Calculated properties

Calculations on mitrofanovite Pt3Te4 with rev-vdW-DF2 yield an enthalpy of formation of -0.4 eV atom⁻¹.
Calculations on tetragonal Sn7Be16ReGe8As32 in P-4 with r2SCAN meta-GGA yield a magnetic moment per atom of 0.0 μB per atom.
With r2SCAN meta-GGA, we obtain for the (0 1 1) face of orthorhombic Sn2Rh2Sc in Pmmn a surface formation energy of 1.2 J m⁻².
Calculations on the (001) surface of Gd7Pt2Te2 in Imm2 with r²SCAN+rVV10 yield a surface formation energy of 1.0 J m⁻².